Calculated properties

formula & space group & method & remark & ΔH_f [eV atom⁻¹] \\
\hline
SnGeF4 & P21, no. 4 & PET-MAD-S 1.6 (machine-learned potential) & doubtful: it includes the strain energy of another functional's geometry & -2.29 \\